With LAK on r2SCAN geometries, we obtain for an In atom (bonded to 5 O; 2.49 Å from the defect) at an O vacancy holding one H (charge -1; as H on metal; the missing O was bonded to 2 In and 2 Zn; nearest metals Zn at 2.1 Å, Zn at 2.2 Å, In at 2.5 Å, In at 2.5 Å and In at 3.2 Å) in indium zinc oxide (amorphous, 2 In per 1 Zn) (remark: such values missed their lab check, which had only other elements; a learned potential made the glass; the structure isn't a minimum in HSE06; it may ionize in a larger cell; metals trap two of the electrons, and in HSE06 such forms are almost never as stable as charge +1; includes a lasting rearrangement of the glass) a quadrupole coupling C_Q of ¹¹⁵In of 240 MHz.
With r2SCAN with semicore states, we obtain for an In atom (bonded to 6 O at 2.12 to 2.25 Å) in indium zinc oxide (amorphous, 5 In per 1 Zn) (quenched sample no. 4, free of defects) (remark: such values missed their lab check, which had only other elements; a learned potential made the glass) a quadrupole coupling C_Q of ¹¹⁵In of 172 MHz.
Calculations on an In atom (bonded to 5 O; to 6 O without the defect; 3.68 Å from the defect) at interstitial H (charge -1; as H on metal; nearest metals Zn at 1.6 Å, Zn at 1.8 Å, Zn at 2.5 Å, In at 2.9 Å and Zn at 3.3 Å) in amorphous In-Zn oxide (In:Zn = 1:2) with HSE06 on r2SCAN geometries (remark: such values missed their lab check, which had only other elements; a learned potential made the glass; usually not the lowest form at this charge) yield a quadrupole coupling C_Q of ¹¹⁵In of 292 MHz.
With LAK on r2SCAN geometries, we obtain for an In atom (bonded to 5 O and 1 H; to 5 O without the defect; 1.99 Å from the defect) at an O vacancy holding one H (charge -1; as H on metal; the missing O was bonded to 1 In and 2 Ga; nearest metals Ga at 1.6 Å, Ga at 1.6 Å, In at 2.3 Å, In at 3.4 Å and Ga at 3.6 Å) in indium gallium oxide (amorphous, 1 In per 1 Ga) (remark: such values missed their lab check, which had only other elements; a learned potential made the glass; metals trap two of the electrons, and in HSE06 such forms are almost never as stable as charge +1) a quadrupole coupling C_Q of ¹¹⁵In of -268 MHz.
With HSE06 on r2SCAN geometries, we obtain for an In atom (bonded to 6 O; 2.47 Å from the defect) at interstitial H (charge -1; as a hydroxyl; nearest metals In at 2.5 Å, In at 2.5 Å, In at 2.5 Å, Ga at 2.9 Å and Ga at 3.1 Å) in indium gallium oxide (amorphous, 1 In per 2 Ga) (remark: such values missed their lab check, which had only other elements; a learned potential made the glass; metals trap two of the electrons, and in HSE06 such forms are almost never as stable as charge +1; includes a lasting rearrangement of the glass) a quadrupole coupling C_Q of ¹¹⁵In of 183 MHz.
Calculations on an In atom (bonded to 6 O at 2.09 to 2.58 Å) in a-In–Ga–Zn–O with cation ratio In:Ga:Zn = 10:1:1 (quenched sample no. 6, free of defects) with r2SCAN with semicore states (remark: such values missed their lab check, which had only other elements; a learned potential made the glass) yield a quadrupole coupling C_Q of ¹¹⁵In of 301 MHz.
Calculations on an In atom (with a share of the trapped electrons; neighbours O at 2.17, 2.19, 2.24 and 2.30 Å; nearest metal In at 2.86 Å; 5.88 Å from the defect) at interstitial H (charge -1; as a hydroxyl; nearest metals In at 2.6 Å, In at 2.6 Å, In at 2.8 Å, In at 2.9 Å and In at 3.3 Å) in amorphous In-Ga oxide (In:Ga = 2:1) with LAK on r2SCAN geometries (remark: such values missed their lab check, which had only other elements; a learned potential made the glass; metals trap two of the electrons, and in HSE06 such forms are almost never as stable as charge +1; the sign means little, as η is near 1) yield a quadrupole coupling C_Q of ¹¹⁵In of -240 MHz and a field-gradient asymmetry η of 0.85.
With DFT (r2SCAN), we obtain for an In atom (bonded to 5 O; 3.44 Å from the defect) at interstitial H (charge +1; as a hydroxyl; nearest metals In at 2.4 Å, Zn at 2.6 Å, In at 2.6 Å, In at 2.9 Å and Ga at 3.0 Å) in a-In–Ga–Zn–O with cation ratio In:Ga:Zn = 3:1:1 (remark: such values missed their lab check, which had only other elements; a learned potential made the glass) a quadrupole coupling C_Q of ¹¹⁵In of -305 MHz and a field-gradient asymmetry η of 0.49.
Calculations on an In atom (bonded to 6 O; 3.38 Å from the defect) at an O vacancy with one H 3.2 Å away (charge -1; as H on metal; the missing O was bonded to 4 In; the metals nearest to the vacant site are In at 1.8 Å, In at 1.8 Å, In at 2.4 Å, In at 3.8 Å and In at 3.8 Å) in indium gallium oxide (amorphous, 3 In per 1 Ga) with DFT (r2SCAN) (remark: such values missed their lab check, which had only other elements; a learned potential made the glass; metals trap two of the electrons, and in HSE06 such forms are almost never as stable as charge +1) yield a quadrupole coupling C_Q of ¹¹⁵In of -254 MHz and a field-gradient asymmetry η of 0.28.
Calculations on an In atom (with a share of the trapped electrons; neighbours O at 2.10, 2.20, 2.27 and 2.29 Å; nearest metal In at 2.83 Å; 3.26 Å from the defect) at interstitial H (charge -1; as a hydroxyl; nearest metals In at 2.6 Å, In at 2.7 Å, In at 2.9 Å, In at 3.2 Å and In at 3.2 Å) in In<sub>2</sub>O<sub>3</sub> in the amorphous phase with HSE06 on r2SCAN geometries (remark: such values missed their lab check, which had only other elements; a learned potential made the glass; metals trap two of the electrons, and in HSE06 such forms are almost never as stable as charge +1; includes a lasting rearrangement of the glass) yield a quadrupole coupling C_Q of ¹¹⁵In of -242 MHz and a field-gradient asymmetry η of 0.30.
With r2SCAN with semicore states, we obtain for an In atom (bonded to 6 O at 2.07 to 2.23 Å) (the higher in coupling of 2 such) in amorphous In-Ga-Zn oxide (In:Ga:Zn = 2:1:1) (defect-free, quenched sample 8) (remark: such values missed their lab check, which had only other elements; a learned potential made the glass; the sign means little, as η is near 1) a quadrupole coupling C_Q of ¹¹⁵In of 138 MHz.